Calculated properties

Task: estimate the MACE-MPA-0 (machine-learned potential) result for Ga substituting for Hg in HgZn3Se4 in P3m1 (1 in 4).
Answer: substitution energy -0.83 eV

Q: What does DFT (r2SCAN) give for substitutional Se on the N site (next to 4 Nb and 2 Zr) in orthorhombic ZrNbCN in Pmm2 (1 of 8 replaced)?
A: The substitution energy is 3.01 eV.

Task: estimate the hybrid DFT (HSE06) result for Cl substituting for Te (next to 3 Au, 1 Sb and 2 Sn) in AuSnSbTe3 in P21/m (1 in 12).
Answer: substitution energy -0.29 eV

Task: estimate the DFT (PBEsol) result for substitutional Mg on the Cu site (site 1 of 2) in tetragonal Cu3AsS4 (1 of 15 replaced).
Answer: substitution energy -1.55 eV

Q: What does MACE-MPA-0 (machine-learned potential) give for substitutional Cr on the Mo site in Chevrel-phase Mo3Te4 (1 of 12 replaced)?
A: The substitution energy is 0.50 eV.

Task: estimate the optB88-vdW result for Te substituting for P (site 3 of 8) in InGa7P8 in R3m (1 in 24) (remark: doubtful: it includes the strain energy of another functional's geometry).
Answer: substitution energy 1.46 eV

Task: estimate the MACE-MPA-0 (machine-learned potential) result for Lu substituting for La (site 1 of 4) in H-type La2Si2O7 in P-1 (1 in 8).
Answer: substitution energy 0.58 eV

Task: estimate the r2SCAN+SOC result for substitutional Ca on the Mg site in tetragonal MgTiZn6 in P4/mmm (1 of 4 replaced) (remark: doubtful: it includes the strain energy of another functional's geometry).
Answer: substitution energy 0.31 eV